Compound	Symmetry	Case	Functional	Remark	Result
elementary step CH<sub>3</sub>CH<sub>2</sub>OH* → CH<sub>3</sub>CH<sub>2</sub>O* + H* on N(CH<sub>3</sub>)<sub>2</sub>-covered Mo(110) with 4.5 preadsorbed N(CH<sub>3</sub>)<sub>2</sub> per nm²	-	1.12 nm² cell	harmonic transition-state theory on rev-vdW-DF2	this method missed its lab check on clean surfaces' barriers; the layer rearranges into a higher form than its reference, and a lower one may exist; any barrier to entering the layer is left out	base-10 logarithm of the reaction probability per incident gas molecule at 300 °C, if not blocked by the layer -2.2
amorphous HfO2 with 6.7 F per nm²	-	surface Hf atom (bonded to 5 O, and to F of the adsorbate; 4.0 Å below the adsorbate-free surface's top heavy atom) beside reacted XeF2 (split into Xe (with no bond to the surface) and 2 × F (on Hf)), coverage 0.84 per nm²	PBEsol ΔSCF on r2SCAN+rVV10 geometries	its lab check passed, but had no case like this; one small patch, and a learned potential made the glass; the surface is metastable, as it has a lower form; other products may be lower; less sure for a transition metal in a compound	Hf 4f7/2 CLS relative to the substrate component 0.39 eV
InAlP<sub>2</sub>	No. 115	substitutional germanium on the indium site	DD-RSH-CAM	a lower state may be missing; a charge may not be stable; this method missed its lab check	acceptor level (0/-) above E<sub>v</sub> 2.28 eV; acceptor level (0/-) below E<sub>c</sub> 0.09 eV
Al2O3/SiO2 on Si(001)	-	O atom (bonded to 2 Si at 1.62 to 1.64 Å with an angle of 157°; 1.6 Å from the defect's centre; 0.1 Å into the Si from the Si/SiO2 interface at the channel's upper face) at a Si dangling bond (backed by two Si and one O) (charge 0; spin moment 1 μB; 0.6 Å into the Si from the Si/SiO2 interface at the channel's upper face) in a stack	r2SCAN ΔSCF on HSE06 geometries	atoms' shifts narrowly missed their lab check; one small model of the interface; the mean of any spin-split line; includes this model's interface dipole	O 1s core-level shift (CLS) referenced to the mean binding energy within the a-SiO<sub>2</sub> on the channel's upper side in the absence of the defect -1.41 eV
the reaction Co(iPr-amd)2* → Co(CH3CH(CH2)NC(CH3)NCH(CH3)CH3)(iPr-amd)* + H* on Co/Si-terminated CoSi(100) precovered with 10.2 H per nm²	-	1.56 nm² cell, iPr-amd: N,N'-diisopropylacetamidinate	rev-vdW-DF2	this method missed its lab check on clean surfaces' barriers	transition-state energy referenced to the vapor-phase reactant -1.61 eV
Br at the Cu(111)/β-Si<sub>3</sub>N<sub>4</sub>(0001) coincidence interface	-	one solute atom per 0.50 nm², matched at 9:1 surface cells, rotated by 0°, Si3N4 strained by -0.3% and -0.3%	DFT (r2SCAN)	not checked against measurements; an idealized interface, with no sites tried inside the Si3N4; may not be fully relaxed; the conductor would break within itself first; the fracture surfaces are metastable	E<sub>seg</sub>^FS, solute from a bulk substitutional site in Cu to the Cu fracture surface (negative = binding) -4.69 eV
gas-phase dissociation WHEt5⁺ (rearranged) → WEt5 + H⁺	-	-	ωB97M-V//ωB97X-D3(BJ)	not checked against measurements	D(0 K) 10.07 eV
Al(iPr-amd)(CH3)2 adsorbed on Al/Cu-terminated η2-CuAl(001) (axes b < c < a)	-	iPr-amd: N,N'-diisopropylacetamidinate	optB88-vdW//rev-vdW-DF2	the same calculation in rev-vdW-DF2 missed its lab check on binding energies	harmonic ΔG<sub>ads</sub> at 200 °C, 10 Pa 0.25 eV; harmonic ΔG<sub>ads</sub> at 300 °C, 10 Pa 0.62 eV; harmonic ΔG<sub>ads</sub> at 400 °C, 10 Pa 0.98 eV
amorphous In-Ga-Zn oxide (In:Ga:Zn = 3:1:1)	-	In atom (bonded to 4 O; to 5 O without the defect; 2.33 Å from the defect) at an O vacancy (charge 0; the missing O was bonded to 4 In; nearest metals In at 1.9 Å, In at 2.3 Å, In at 2.6 Å, In at 2.6 Å and In at 2.8 Å)	DFT (r2SCAN)	such values missed their lab check, which had only other elements; a learned potential made the glass; it may ionize in a larger cell	nuclear quadrupole interaction constant C_Q(¹¹⁵In) -348 MHz; η (EFG) 0.53
Ta<sub>4</sub>N<sub>5</sub>	No. 87	solute Y atoms, rich limits set by the pure elements or spontaneous vacancies, ignoring other compounds	PBEsol on r2SCAN geometries	not checked against measurements; this route is in doubt	equilibrium activation energy for diffusion by the interstitial mechanism, relative to its most stable site (Ta-rich limit) 5.46 eV; equilibrium activation energy for diffusion by the interstitial mechanism, relative to its most stable site (N-rich limit) 8.06 eV
(2×1)-reconstructed Si(100) surface with each dimer atom capped by one H	-	O atom (bonded to H, and to Si of the surface) of intact adsorbed OH, coverage 0.85 per nm²	r2SCAN+rVV10	a bond of the surface opens	d(O–H) 0.96 Å; bond length between adsorbate O and surface Si 1.66 Å; vertical offset Δz from the highest non-H atom of the pre-adsorption surface 0.8 Å
monoclinic ZrO2	P21/c	Al on Zr's site next to C on O's site, charge +2, spin 1/2, on the O site with 3 Zr at a mean 2.09 Å, about C1 symmetry, nucleus: O with 1 C at 1.38 Å and 2 Zr at 2.13 to 2.19 Å, 1.38 Å from the atom with the most spin	hybrid DFT (HSE06)	-	isotropic ¹⁷O HFCC -5.85 MHz; electron–nuclear dipolar coupling constant T for ¹⁷O (A∥ = A<sub>iso</sub> + 2T) -10.8 MHz; oxygen-17 quadrupole coupling constant (QCC) -6.79 MHz; quadrupole asymmetry parameter 0.80; net unpaired spin inside the atomic Voronoi polyhedron 0.069 electrons; atomic s spin population ρ<sub>s</sub> (PAW sphere) 0.001 electrons
SiCl<sub>4</sub> adsorbed on the Si-terminated (111) face of CoSi<sub>2</sub> after preadsorption of 1.8 PF<sub>3</sub> species per nm²	-	1.12 nm² cell	rev-vdW-DF2	-	net Bader charge of the adsorbate -0.03 e; adsorption-induced work function change -0.12 eV; highest harmonic vibrational frequency of the adsorbate 595 1/cm
HfZrO<sub>4</sub> (hafnium zirconate)	No. 65	substitutional chromium on the zirconium site	r2SCAN with HSE06 band edges	this method missed its lab check on levels	E<sub>ZPL</sub> (electron capture, initial charge 0) 3.64 eV; relaxation energy for electron capture in charge state 0 0.91 eV; average phonon energy ⟨ħω⟩ for electron trapping at a defect of charge 0 77 meV; lower bound on the Huang–Rhys factor S for electron capture in charge state 0 11.8; classical barrier for nonradiative electron capture in the 0 charge state 2.07 eV; emission linewidth at room temperature for electron capture by the 0 charge state 0.65 eV
clean La<sub>2</sub>O<sub>3</sub>(0001) (hexagonal polymorph)	-	etch step *OH + *OH → *O + H2O(g) (H2O forming from OH and a neighbouring OH; once the site has reacted with 2 HCl), 1.20 nm² cell	r2SCAN+rVV10	other bonds change too	μ<sub>⊥</sub>(TS) − μ<sub>⊥</sub>(initial surface) per cell, positive toward the vacuum -0.04 e Å; E<sub>HOMO</sub> − E<sub>vac</sub> of the slab (after the step, any gaseous product desorbed) -6.31 eV; E<sub>LUMO</sub> of the reacted slab (E<sub>vac</sub> = 0, any gas product removed) -2.06 eV; outward surface dipole change per cell from before to after the step, with any gas-phase product removed -0.18 e Å
intermediate of the gas-phase ligand exchange PtH(MeCp)(CH3)2 + AlH3 → PtH2(MeCp)(CH3) + AlH2(CH3)	-	singlet, with both the old and the new bonds	r2SCAN-D4//ωB97X-D3(BJ)	not checked against measurements	enthalpy at 298 K with respect to the infinitely separated reactants -54.4 kJ mol⁻¹